Relaxed structures from a DFT study of Mo on Si's site at the Si core of the basal 30° Shockley partial in SiC (P63mc)

They can include metastable forms and reference structures, such as a clean host or a free molecule. Learned potentials proposed many of the starting structures, and made any amorphous part.

The defect in the dipole's cell (C448MoSi447, charge -2, net moment 1.8 μB), relaxed in r2SCAN:
896
Lattice="19.1785 -20.1684 -0.681 18.2296 20.1684 0.7312 0 0 12.3107" pbc="T T T"
Si 11.867 0.267 0.044
C 24.377 -2.806 0.148
Si 20.808 -2.2 0.125
C 15.392 -0.33 0.084
C 17.272 -17.956 0.198
Si 20.836 -17.332 0.198
C 20.89 -5.354 0.234
Si 19.101 -4.729 0.224
C 19.042 -2.834 0.154
Si 15.488 -2.219 0.191
Si 26.146 -2.144 0.158
C 15.554 -15.433 0.293
C 20.889 -15.441 0.253
Si 19.115 -14.811 0.266
C 19.143 -12.913 0.297
C 24.504 -12.925 0.317
Si 15.587 -12.291 0.331
Si 20.927 -12.291 0.296
C 15.592 -10.404 0.328
C 20.931 -10.398 0.302
Si 17.369 -9.773 0.303
Si 22.713 -9.763 0.32
C 17.36 -7.879 0.282
C 22.702 -7.862 0.31
Si 15.581 -7.262 0.298
Si 20.916 -7.244 0.278
C 15.559 -5.376 0.27
C 26.257 -5.327 0.327
Si 13.78 -4.756 0.31
Si 24.459 -4.7 0.258
C 13.739 -2.863 0.274
Si 10.249 -2.316 0.335
C 13.808 -12.903 0.371
C 10.257 -10.392 0.43
C 26.288 -10.401 0.38
Si 12.037 -9.777 0.378
Si 28.071 -9.761 0.449
C 12.032 -7.893 0.357
Si 10.253 -7.287 0.417
Si 26.275 -7.218 0.375
C 10.249 -5.414 0.42
C 28.064 -7.849 0.472
Si 8.479 -4.784 0.495
Si 29.918 -4.717 0.492
C 8.487 -2.906 0.533
C 30.004 -2.872 0.468
C 31.694 -5.37 0.595
Si 5 -2.219 0.649
Si 8.665 0.251 0.589
C 3.224 -2.845 0.666
Si 31.756 -2.19 0.685
C 5.076 -0.327 0.746
Si 3.326 0.315 0.776
Si 35.423 0.322 0.844
C 31.882 -0.302 0.852
C 3.427 2.204 0.873
Si 7.05 2.789 0.934
Si 30.128 0.307 0.97
C 8.848 2.117 0.985
C 30.204 2.237 1.036
Si 33.74 2.844 0.971
C 7.092 4.687 0.996
Si 5.304 5.338 0.966
Si 7.113 7.863 1.041
Si 10.697 5.299 1.121
Si 32.019 5.371 1.078
C 10.691 7.214 1.124
Si 28.483 2.957 1.153
C 28.49 4.822 1.17
Si 26.712 5.414 1.244
C 26.709 7.295 1.234
Si 12.472 7.856 1.205
Si 28.49 7.9 1.177
C 12.465 9.756 1.215
Si 24.928 10.398 1.229
C 24.93 12.279 1.223
Si 12.48 12.919 1.246
C 24.993 2.254 1.316
Si 12.522 2.788 1.35
C 12.497 4.685 1.256
C 23.18 4.753 1.322
Si 16.077 5.35 1.326
Si 21.405 5.371 1.342
C 16.053 7.245 1.282
C 21.384 7.264 1.309
Si 17.829 7.876 1.303
Si 23.155 7.895 1.285
C 17.82 9.764 1.291
C 23.151 9.775 1.266
Si 14.251 10.389 1.26
Si 19.598 10.399 1.292
C 14.26 12.284 1.281
C 19.607 12.291 1.299
Si 17.83 12.916 1.308
Si 23.16 12.908 1.269
C 17.858 14.803 1.34
C 23.176 14.791 1.3
Si 16.085 15.439 1.341
Si 21.412 15.431 1.337
Si 25.073 0.352 1.435
C 14.339 2.191 1.418
C 19.703 2.216 1.425
Si 17.917 2.837 1.424
Si 23.223 2.863 1.371
C 17.865 4.726 1.357
C 16.142 17.332 1.404
Si 17.927 17.965 1.42
C 23.335 -0.297 1.52
Si 19.804 0.32 1.531
C 18.007 19.859 1.498
C 18.055 -0.321 1.571
Si 14.45 0.299 1.597
C 19.933 -17.958 1.723
Si 18.168 -17.329 1.744
C 16.388 -2.846 1.73
C 21.713 -2.823 1.688
C 26.971 -2.799 1.733
Si 18.145 -2.21 1.682
Si 23.486 -2.185 1.676
C 12.662 -0.351 1.692
C 18.217 -15.438 1.799
Si 16.448 -14.808 1.831
Si 21.794 -14.816 1.801
C 21.821 -12.915 1.833
Si 18.254 -12.292 1.84
C 18.26 -10.401 1.841
Si 20.039 -9.768 1.838
C 14.693 -7.881 1.846
C 20.028 -7.872 1.82
Si 18.246 -7.253 1.814
C 18.221 -5.365 1.777
C 23.572 -5.334 1.808
Si 16.438 -4.739 1.79
Si 21.776 -4.717 1.767
Si 12.826 -2.233 1.806
C 16.473 -12.912 1.862
Si 12.926 -12.278 1.919
Si 23.608 -12.294 1.853
C 12.928 -10.398 1.909
C 23.609 -10.396 1.866
Si 14.703 -9.773 1.869
Si 25.392 -9.758 1.909
C 25.383 -7.85 1.911
Si 12.912 -7.267 1.883
Si 23.595 -7.229 1.853
C 12.893 -5.38 1.866
Si 11.113 -4.758 1.942
Si 27.136 -4.654 1.881
C 11.066 -2.832 1.949
Si 9.365 -9.777 1.976
C 9.362 -7.9 1.962
Si 7.59 -7.277 2.022
Si 28.963 -7.192 2.027
C 7.599 -5.401 2.044
C 28.973 -5.261 2.029
Si 5.839 -4.75 2.104
Si 7.665 -2.257 2.115
Si 32.583 -4.72 2.163
C 5.878 -2.857 2.162
C 32.64 -2.823 2.235
Mo 28.971 -2.37 2.191
Si 2.351 -2.207 2.216
C 7.827 -0.366 2.192
Si 34.435 -2.2 2.27
C 2.423 -0.314 2.293
Si 0.669 0.321 2.318
Si 6.025 0.291 2.274
C 34.527 -0.305 2.373
Si 32.764 0.33 2.416
Si 27.658 0.524 2.378
C 6.127 2.176 2.442
Si 4.344 2.822 2.429
C 29.299 -0.259 2.535
C 32.848 2.222 2.505
C 4.396 4.715 2.489
Si 9.78 2.73 2.615
Si 31.091 2.857 2.576
C 9.792 4.648 2.624
C 31.127 4.752 2.623
Si 8 5.312 2.559
C 8.01 7.225 2.585
C 27.613 2.366 2.714
Si 29.372 5.413 2.7
C 29.378 7.294 2.708
Si 9.793 7.854 2.652
C 9.787 9.759 2.676
Si 11.567 10.401 2.744
Si 25.853 2.914 2.827
C 25.825 4.791 2.801
Si 13.394 5.331 2.797
Si 24.055 5.395 2.845
C 13.376 7.232 2.759
C 18.722 7.254 2.849
C 24.043 7.281 2.822
Si 15.155 7.866 2.81
Si 20.494 7.883 2.846
Si 25.819 7.9 2.779
C 15.147 9.757 2.806
C 20.487 9.769 2.829
C 25.816 9.776 2.76
Si 16.927 10.395 2.828
Si 22.264 10.402 2.81
C 11.567 12.31 2.77
C 16.936 12.29 2.842
C 22.27 12.289 2.811
Si 15.155 12.917 2.83
Si 20.497 12.915 2.839
C 11.607 2.137 2.891
C 22.353 2.23 2.929
Si 15.237 2.825 2.946
C 15.191 4.714 2.865
C 20.526 4.736 2.893
Si 18.746 5.36 2.888
C 15.185 14.807 2.864
C 20.521 14.8 2.87
Si 18.752 15.436 2.889
C 18.801 17.329 2.947
C 26.038 -0.244 2.985
Si 22.444 0.333 3.042
C 17.035 2.206 2.972
Si 20.576 2.846 2.95
C 15.401 -0.334 3.129
C 20.694 -0.311 3.089
Si 17.147 0.311 3.085
C 19.041 -2.834 3.236
Si 20.806 -2.199 3.209
Si 26.198 -2.115 3.244
C 17.273 -17.955 3.275
Si 20.837 -17.333 3.273
C 20.89 -15.441 3.33
Si 19.115 -14.811 3.343
C 15.56 -5.376 3.344
C 20.89 -5.353 3.315
Si 19.1 -4.729 3.304
Si 24.469 -4.687 3.347
C 13.74 -2.867 3.331
C 24.407 -2.788 3.263
Si 15.488 -2.222 3.256
Si 11.79 0.257 3.292
C 15.555 -15.432 3.371
C 13.809 -12.903 3.448
C 19.143 -12.913 3.375
C 24.502 -12.922 3.394
Si 15.587 -12.29 3.407
Si 20.927 -12.291 3.373
C 15.593 -10.403 3.402
C 20.931 -10.398 3.38
Si 17.369 -9.773 3.38
Si 22.713 -9.763 3.398
C 12.033 -7.893 3.434
C 17.36 -7.879 3.358
C 22.702 -7.862 3.389
Si 15.581 -7.262 3.375
Si 20.916 -7.244 3.357
C 26.268 -5.308 3.426
Si 13.781 -4.758 3.383
C 10.257 -10.39 3.508
C 26.289 -10.399 3.458
Si 12.037 -9.776 3.454
Si 28.072 -9.758 3.522
C 28.066 -7.843 3.545
Si 10.253 -7.288 3.486
Si 26.278 -7.208 3.461
C 10.247 -5.417 3.491
Si 8.476 -4.79 3.583
Si 29.911 -4.664 3.645
C 8.475 -2.917 3.644
Si 10.228 -2.315 3.595
C 31.685 -5.354 3.678
C 3.224 -2.845 3.737
Si 5.001 -2.219 3.718
Si 31.799 -2.166 3.816
C 5.084 -0.326 3.789
Si 3.33 0.315 3.833
Si 8.592 0.265 3.837
C 30.066 -2.821 3.87
Si 35.427 0.323 3.922
C 3.43 2.203 3.947
C 31.888 -0.277 3.962
Si 30.117 0.37 4.039
Si 7.035 2.805 4.02
Si 33.741 2.845 4.047
Si 5.3 5.343 4.044
C 8.813 2.141 4.082
C 30.214 2.258 4.133
C 7.084 4.698 4.075
Si 7.113 7.864 4.118
C 10.217 -0.505 4.156
Si 28.477 2.923 4.234
Si 10.698 5.3 4.195
Si 32.02 5.372 4.155
C 10.692 7.215 4.199
C 12.503 4.69 4.327
C 28.486 4.804 4.251
Si 26.714 5.412 4.321
C 26.71 7.294 4.312
Si 12.473 7.857 4.282
Si 28.489 7.903 4.254
C 12.466 9.757 4.291
C 23.151 9.776 4.343
Si 14.25 10.392 4.337
Si 24.928 10.399 4.305
C 24.931 12.281 4.299
Si 12.476 12.93 4.325
Si 23.16 12.909 4.345
C 24.995 2.262 4.392
Si 12.535 2.798 4.421
Si 23.224 2.864 4.446
C 17.863 4.725 4.435
C 23.181 4.754 4.4
Si 16.075 5.348 4.404
Si 21.405 5.372 4.419
C 16.053 7.244 4.361
C 21.384 7.264 4.387
Si 17.828 7.876 4.381
Si 23.155 7.895 4.362
C 17.82 9.764 4.369
Si 19.598 10.399 4.37
C 14.257 12.289 4.359
C 19.607 12.291 4.377
Si 17.83 12.916 4.386
C 17.859 14.804 4.419
C 23.177 14.791 4.373
Si 16.086 15.44 4.419
Si 21.412 15.432 4.412
Si 25.111 0.368 4.494
C 14.355 2.192 4.49
C 19.701 2.216 4.504
Si 17.914 2.835 4.502
C 16.142 17.334 4.483
Si 17.928 17.965 4.497
C 23.355 -0.286 4.586
Si 19.794 0.32 4.611
C 18.009 19.859 4.578
C 12.846 -0.367 4.748
C 18.037 -0.32 4.652
Si 14.534 0.298 4.659
C 19.936 -17.959 4.8
Si 18.169 -17.33 4.823
Si 21.778 -4.716 4.846
C 16.377 -2.843 4.809
C 21.717 -2.819 4.768
Si 18.138 -2.209 4.761
Si 23.489 -2.173 4.758
C 18.218 -15.439 4.877
Si 16.448 -14.808 4.91
Si 21.791 -14.812 4.879
C 16.473 -12.911 4.94
C 21.82 -12.913 4.911
Si 18.254 -12.292 4.918
Si 23.608 -12.293 4.931
C 18.259 -10.401 4.919
C 23.609 -10.396 4.944
Si 14.707 -9.779 4.947
Si 20.038 -9.769 4.915
C 14.704 -7.894 4.924
C 20.026 -7.872 4.898
Si 18.244 -7.253 4.892
Si 23.595 -7.229 4.93
C 12.926 -5.419 4.943
C 18.217 -5.364 4.855
C 23.573 -5.335 4.886
Si 16.433 -4.738 4.869
C 27.214 -2.721 4.865
Si 12.871 -2.26 4.879
Si 12.927 -12.277 4.997
C 12.929 -10.397 4.987
Si 25.393 -9.758 4.987
C 9.365 -7.892 5.04
C 25.384 -7.849 4.99
Si 12.929 -7.287 4.961
Si 11.153 -4.837 5.016
Si 27.198 -4.645 4.953
C 11.166 -3.008 5.018
Si 9.367 -9.773 5.055
Si 7.589 -7.278 5.101
Si 28.965 -7.216 5.106
C 7.591 -5.406 5.124
C 28.974 -5.321 5.126
Si 5.83 -4.755 5.182
Si 32.593 -4.715 5.239
C 5.845 -2.87 5.241
Si 7.602 -2.249 5.197
C 32.683 -2.824 5.335
Si 2.358 -2.207 5.293
Si 29.058 -2.127 5.263
C 7.615 -0.357 5.292
Si 34.458 -2.198 5.361
C 2.442 -0.313 5.37
Si 0.678 0.32 5.396
Si 5.929 0.306 5.365
C 34.543 -0.303 5.454
Si 32.788 0.338 5.489
C 6.103 2.19 5.522
Si 4.334 2.833 5.508
C 29.178 -0.249 5.557
C 32.856 2.228 5.589
C 4.39 4.722 5.567
Si 8.002 5.312 5.635
Si 9.798 2.744 5.683
Si 31.102 2.87 5.657
C 9.798 4.656 5.701
C 31.131 4.759 5.704
C 8.01 7.224 5.663
Si 9.793 7.853 5.729
C 27.592 2.374 5.788
Si 29.374 5.418 5.77
C 13.375 7.23 5.838
C 29.379 7.297 5.783
C 9.788 9.76 5.752
C 25.817 9.778 5.837
Si 11.57 10.398 5.82
C 11.57 12.303 5.847
C 10.244 -0.514 5.896
Si 25.839 2.926 5.902
C 15.189 4.713 5.946
C 25.821 4.798 5.88
Si 13.392 5.328 5.878
Si 24.053 5.398 5.923
C 18.722 7.255 5.927
C 24.043 7.284 5.899
Si 15.154 7.866 5.887
Si 20.495 7.884 5.923
Si 25.82 7.902 5.856
C 15.145 9.758 5.883
C 20.488 9.769 5.907
Si 16.927 10.394 5.906
Si 22.264 10.402 5.887
C 16.936 12.289 5.92
C 22.271 12.291 5.888
Si 15.156 12.918 5.907
Si 20.498 12.916 5.916
C 15.188 14.806 5.943
C 20.523 14.801 5.948
C 25.948 -0.28 6.042
C 11.637 2.155 5.95
C 22.356 2.231 6.007
Si 15.233 2.824 6.027
Si 20.577 2.847 6.028
C 20.527 4.736 5.97
Si 18.746 5.36 5.966
Si 18.754 15.437 5.967
C 18.805 17.331 6.026
Si 22.454 0.336 6.111
C 17.032 2.207 6.054
C 15.392 -0.329 6.239
C 20.701 -0.31 6.162
Si 11.867 0.267 6.199
Si 17.142 0.312 6.183
Si 27.596 0.555 6.152
C 19.042 -2.834 6.311
C 24.43 -2.798 6.327
Si 15.487 -2.218 6.346
Si 20.808 -2.199 6.285
Si 26.216 -2.133 6.328
C 17.275 -17.955 6.356
Si 20.836 -17.332 6.353
C 20.889 -15.441 6.408
Si 19.115 -14.811 6.421
C 17.359 -7.879 6.438
Si 20.915 -7.245 6.434
C 15.559 -5.376 6.425
C 20.889 -5.354 6.391
Si 19.1 -4.729 6.381
Si 24.474 -4.694 6.42
C 13.738 -2.863 6.429
C 15.555 -15.431 6.451
C 13.808 -12.901 6.528
C 19.143 -12.913 6.452
C 24.504 -12.926 6.472
Si 15.587 -12.29 6.487
Si 20.927 -12.291 6.451
C 15.592 -10.403 6.483
C 20.931 -10.398 6.457
C 26.288 -10.403 6.535
Si 12.037 -9.776 6.534
Si 17.369 -9.773 6.459
Si 22.713 -9.763 6.476
C 12.032 -7.893 6.512
C 22.701 -7.862 6.465
Si 15.581 -7.262 6.453
Si 26.284 -7.205 6.536
C 26.281 -5.295 6.495
Si 13.779 -4.756 6.465
Si 10.248 -2.316 6.49
C 10.258 -10.392 6.585
Si 28.07 -9.764 6.601
C 28.065 -7.855 6.624
Si 10.253 -7.286 6.573
C 10.249 -5.414 6.576
Si 8.479 -4.784 6.65
Si 29.896 -4.69 6.696
C 8.487 -2.906 6.688
Si 8.665 0.251 6.744
C 31.677 -5.346 6.752
C 3.224 -2.845 6.821
C 29.951 -2.798 6.797
Si 5 -2.219 6.804
Si 31.767 -2.189 6.861
C 5.076 -0.327 6.901
Si 3.327 0.315 6.931
C 31.89 -0.293 7.01
Si 35.429 0.324 7.003
C 3.428 2.204 7.028
Si 30.151 0.349 7.09
C 8.848 2.117 7.14
Si 7.049 2.789 7.09
Si 33.744 2.847 7.129
Si 5.303 5.338 7.121
C 30.207 2.248 7.197
C 7.092 4.687 7.151
Si 32.021 5.375 7.236
Si 7.113 7.862 7.196
Si 28.482 2.969 7.307
C 28.491 4.828 7.326
Si 10.697 5.299 7.276
C 10.691 7.214 7.278
Si 28.49 7.901 7.332
C 12.497 4.685 7.411
Si 26.712 5.417 7.399
C 16.053 7.246 7.438
C 26.709 7.297 7.39
Si 12.472 7.856 7.36
Si 23.155 7.895 7.44
C 12.466 9.755 7.369
C 17.82 9.764 7.447
C 23.151 9.775 7.421
Si 14.249 10.393 7.415
Si 19.598 10.399 7.447
Si 24.928 10.398 7.384
C 14.255 12.292 7.436
C 24.93 12.279 7.378
Si 12.472 12.93 7.401
Si 23.16 12.908 7.425
C 24.996 2.253 7.472
Si 12.522 2.788 7.505
Si 23.223 2.863 7.526
C 17.864 4.726 7.512
C 23.181 4.753 7.478
Si 16.076 5.35 7.481
Si 21.405 5.371 7.497
C 21.385 7.264 7.465
Si 17.829 7.876 7.459
C 19.607 12.291 7.454
Si 17.83 12.916 7.463
C 17.86 14.803 7.496
C 23.177 14.791 7.455
Si 16.088 15.44 7.497
Si 21.413 15.431 7.492
Si 25.074 0.351 7.589
C 14.339 2.191 7.574
C 19.702 2.217 7.581
Si 17.916 2.837 7.579
C 16.153 17.333 7.569
Si 17.934 17.966 7.579
C 18.053 -0.321 7.726
C 23.338 -0.297 7.675
Si 19.802 0.321 7.686
C 18.011 19.86 7.656
C 21.723 -2.822 7.841
Si 18.142 -2.21 7.837
Si 23.499 -2.183 7.832
C 12.661 -0.351 7.847
Si 14.449 0.299 7.753
C 19.935 -17.958 7.879
Si 18.169 -17.329 7.902
C 18.219 -5.365 7.931
Si 16.437 -4.74 7.945
Si 21.778 -4.718 7.922
C 16.387 -2.846 7.885
C 18.218 -15.438 7.956
Si 16.449 -14.807 7.989
Si 21.794 -14.816 7.956
C 16.474 -12.912 8.018
C 21.821 -12.916 7.988
Si 18.254 -12.292 7.996
Si 23.608 -12.294 8.008
C 18.259 -10.402 7.996
C 23.609 -10.397 8.021
Si 14.702 -9.773 8.025
Si 20.038 -9.769 7.993
C 14.693 -7.881 8.002
C 20.026 -7.873 7.975
Si 12.912 -7.267 8.039
Si 18.245 -7.254 7.969
Si 23.595 -7.23 8.007
C 12.892 -5.38 8.021
C 23.576 -5.335 7.961
Si 27.189 -4.653 8.044
C 27.205 -2.719 7.955
Si 12.826 -2.233 7.961
Si 12.926 -12.278 8.076
C 12.927 -10.398 8.065
Si 9.365 -9.777 8.132
Si 25.393 -9.759 8.063
C 9.363 -7.9 8.117
C 25.384 -7.848 8.064
Si 11.112 -4.758 8.098
C 11.066 -2.832 8.104
Si 7.59 -7.277 8.177
Si 28.962 -7.222 8.182
C 7.599 -5.401 8.199
C 28.973 -5.321 8.197
Si 5.84 -4.749 8.26
Si 32.585 -4.718 8.318
C 5.878 -2.856 8.317
Si 7.665 -2.257 8.27
Si 29.055 -2.155 8.308
C 7.827 -0.366 8.347
C 32.645 -2.824 8.396
Si 2.354 -2.206 8.372
Si 34.441 -2.2 8.431
C 2.425 -0.313 8.449
Si 6.025 0.291 8.429
C 34.528 -0.305 8.531
Si 0.672 0.322 8.475
Si 27.634 0.549 8.512
C 29.273 -0.288 8.631
Si 32.766 0.329 8.574
C 6.127 2.176 8.597
Si 4.344 2.821 8.584
C 4.396 4.714 8.644
C 32.848 2.22 8.664
Si 31.095 2.86 8.737
Si 8 5.311 8.714
C 8.01 7.223 8.74
Si 9.78 2.73 8.77
C 9.792 4.648 8.779
C 31.127 4.752 8.78
Si 9.793 7.852 8.807
C 9.788 9.755 8.83
C 27.617 2.369 8.87
Si 29.372 5.414 8.858
C 13.376 7.232 8.914
C 29.378 7.294 8.864
Si 25.82 7.901 8.935
C 25.816 9.776 8.915
Si 11.569 10.396 8.898
C 11.569 12.302 8.924
C 11.607 2.137 9.047
Si 25.851 2.916 8.983
C 15.19 4.714 9.02
C 20.526 4.736 9.048
C 25.827 4.792 8.956
Si 13.394 5.331 8.952
Si 18.745 5.36 9.044
Si 24.056 5.395 9.001
C 18.722 7.254 9.005
C 24.044 7.281 8.977
Si 15.154 7.867 8.965
Si 20.495 7.883 9.001
C 15.145 9.759 8.96
C 20.488 9.769 8.985
Si 16.927 10.395 8.983
Si 22.264 10.401 8.965
C 16.935 12.29 8.997
C 22.27 12.289 8.966
Si 15.154 12.918 8.985
Si 20.498 12.915 8.994
C 15.184 14.808 9.019
C 20.522 14.8 9.025
Si 18.755 15.436 9.044
C 26.046 -0.248 9.142
C 17.035 2.206 9.127
C 22.352 2.23 9.083
Si 15.237 2.825 9.102
Si 20.575 2.847 9.105
C 18.807 17.329 9.105
C 20.692 -0.311 9.242
Si 17.146 0.311 9.241
Si 22.442 0.334 9.196
C 15.4 -0.334 9.284
C 17.273 -17.956 9.432
Si 20.838 -17.333 9.429
C 19.039 -2.834 9.387
C 24.436 -2.789 9.402
Si 15.487 -2.222 9.411
Si 20.804 -2.2 9.358
Si 26.231 -2.122 9.421
Si 11.79 0.257 9.448
C 15.555 -15.433 9.527
C 20.89 -15.441 9.486
Si 19.116 -14.811 9.499
C 19.144 -12.913 9.53
C 24.501 -12.924 9.549
Si 20.927 -12.291 9.528
C 20.931 -10.399 9.535
Si 17.369 -9.773 9.536
C 17.36 -7.88 9.514
C 22.7 -7.865 9.541
Si 15.581 -7.262 9.53
Si 20.915 -7.246 9.511
C 15.56 -5.376 9.499
C 20.888 -5.355 9.467
Si 13.78 -4.758 9.538
Si 19.099 -4.729 9.457
Si 24.473 -4.692 9.497
C 13.739 -2.867 9.486
C 13.809 -12.903 9.604
Si 15.587 -12.29 9.563
C 15.592 -10.404 9.558
C 26.287 -10.406 9.611
Si 12.037 -9.776 9.61
Si 22.713 -9.765 9.553
C 12.033 -7.893 9.589
Si 10.253 -7.288 9.641
Si 26.28 -7.212 9.612
C 10.248 -5.417 9.646
C 26.275 -5.303 9.572
C 10.257 -10.391 9.663
Si 28.069 -9.769 9.677
C 28.062 -7.862 9.698
Si 8.476 -4.79 9.739
C 31.674 -5.35 9.83
Si 29.889 -4.699 9.771
C 8.475 -2.917 9.799
C 29.934 -2.807 9.835
Si 10.228 -2.315 9.751
C 3.226 -2.845 9.893
Si 5.002 -2.219 9.874
Si 31.75 -2.191 9.942
C 5.085 -0.326 9.945
Si 3.331 0.315 9.989
Si 8.593 0.265 9.992
C 31.861 -0.296 10.103
Si 35.426 0.323 10.08
C 3.43 2.203 10.103
Si 30.101 0.35 10.186
C 8.813 2.14 10.237
Si 7.035 2.805 10.176
Si 33.741 2.844 10.206
C 7.084 4.697 10.23
Si 5.3 5.342 10.199
C 10.218 -0.505 10.312
C 30.205 2.24 10.278
Si 32.02 5.372 10.313
Si 7.112 7.86 10.273
Si 28.474 2.918 10.398
C 28.486 4.799 10.408
Si 10.698 5.299 10.35
C 10.692 7.214 10.355
Si 12.473 7.855 10.437
Si 28.489 7.903 10.411
C 12.466 9.754 10.446
C 24.994 2.264 10.544
C 12.503 4.69 10.483
Si 26.714 5.41 10.478
C 16.052 7.244 10.515
C 21.384 7.264 10.542
C 26.71 7.293 10.468
Si 17.828 7.875 10.536
Si 23.155 7.895 10.518
C 17.82 9.764 10.524
C 23.151 9.775 10.499
Si 14.249 10.392 10.493
Si 19.598 10.398 10.525
Si 24.928 10.398 10.461
C 14.255 12.29 10.514
C 19.607 12.291 10.532
C 24.931 12.281 10.455
Si 12.472 12.926 10.48
Si 17.83 12.915 10.541
Si 23.16 12.909 10.5
C 23.177 14.791 10.528
Si 25.108 0.371 10.65
C 14.356 2.192 10.646
Si 12.535 2.798 10.576
Si 23.223 2.865 10.601
C 17.863 4.725 10.59
C 23.18 4.754 10.555
Si 16.075 5.348 10.559
Si 21.405 5.372 10.574
C 17.86 14.803 10.573
Si 16.088 15.439 10.574
Si 21.413 15.432 10.567
C 16.148 17.332 10.637
C 23.352 -0.289 10.733
C 19.7 2.215 10.659
Si 17.913 2.835 10.658
Si 17.931 17.965 10.653
C 18.009 19.859 10.733
C 18.037 -0.32 10.807
Si 14.535 0.298 10.815
Si 19.794 0.319 10.765
C 21.711 -2.822 10.91
Si 18.137 -2.209 10.915
Si 23.481 -2.178 10.896
C 12.846 -0.367 10.903
C 19.936 -17.959 10.956
Si 18.169 -17.33 10.978
C 18.218 -15.439 11.033
Si 21.791 -14.813 11.035
Si 18.244 -7.253 11.047
C 18.217 -5.364 11.009
C 23.569 -5.341 11.031
Si 16.433 -4.738 11.024
Si 21.776 -4.718 10.996
C 16.377 -2.843 10.963
C 27.181 -2.735 11.031
Si 12.871 -2.26 11.035
Si 16.448 -14.808 11.065
C 16.473 -12.912 11.095
C 21.819 -12.914 11.066
Si 18.254 -12.292 11.073
Si 23.607 -12.295 11.086
C 12.928 -10.397 11.142
C 18.259 -10.401 11.074
C 23.608 -10.398 11.099
Si 14.707 -9.779 11.102
Si 20.038 -9.769 11.071
Si 25.392 -9.763 11.139
C 14.704 -7.894 11.079
C 20.026 -7.872 11.053
C 25.381 -7.857 11.138
Si 12.929 -7.287 11.116
Si 23.593 -7.233 11.081
C 12.926 -5.419 11.099
Si 27.18 -4.663 11.123
Si 12.926 -12.278 11.152
Si 9.367 -9.773 11.21
C 9.365 -7.892 11.196
Si 11.153 -4.837 11.172
C 11.166 -3.008 11.174
Si 7.589 -7.278 11.256
Si 28.959 -7.23 11.254
C 7.591 -5.406 11.28
C 28.962 -5.342 11.259
Si 5.83 -4.755 11.338
Si 32.592 -4.724 11.393
C 5.846 -2.87 11.397
Si 2.358 -2.207 11.449
Si 7.602 -2.249 11.352
Si 29.024 -2.146 11.363
C 7.616 -0.357 11.447
C 32.663 -2.833 11.459
Si 34.444 -2.201 11.501
C 2.442 -0.313 11.525
Si 5.929 0.306 11.521
C 34.531 -0.306 11.603
Si 0.678 0.32 11.551
Si 32.77 0.328 11.643
C 29.164 -0.271 11.693
C 6.103 2.19 11.678
C 32.85 2.22 11.739
Si 4.334 2.833 11.664
C 4.39 4.722 11.722
Si 9.798 2.744 11.838
Si 31.094 2.857 11.813
Si 8.002 5.312 11.791
C 8.01 7.223 11.819
C 27.589 2.358 11.946
C 9.798 4.655 11.856
C 31.129 4.751 11.855
Si 29.373 5.414 11.927
C 29.379 7.294 11.938
Si 9.793 7.852 11.885
C 9.787 9.757 11.909
C 25.822 4.795 12.035
Si 13.392 5.328 12.034
C 13.375 7.23 11.994
Si 15.154 7.865 12.042
Si 25.82 7.901 12.012
C 15.146 9.757 12.037
C 25.817 9.778 11.993
Si 11.57 10.395 11.975
Si 22.264 10.402 12.042
C 11.569 12.298 12.002
C 22.271 12.291 12.043
C 10.244 -0.514 12.052
C 11.638 2.155 12.106
Si 25.84 2.921 12.059
C 15.189 4.713 12.101
C 20.527 4.735 12.125
Si 18.746 5.36 12.121
Si 24.053 5.397 12.079
C 18.722 7.254 12.082
C 24.043 7.283 12.055
Si 20.495 7.883 12.079
C 20.488 9.769 12.062
Si 16.927 10.394 12.061
C 16.936 12.288 12.074
Si 15.156 12.915 12.063
Si 20.498 12.915 12.071
C 15.189 14.803 12.095
C 20.523 14.801 12.103
Si 18.754 15.437 12.122
C 25.933 -0.279 12.194
C 17.033 2.206 12.209
C 22.356 2.23 12.16
Si 15.234 2.824 12.182
Si 20.578 2.846 12.182
C 18.806 17.33 12.181
C 20.701 -0.311 12.316
Si 17.143 0.311 12.338
Si 22.454 0.333 12.264
Si 27.594 0.531 12.325
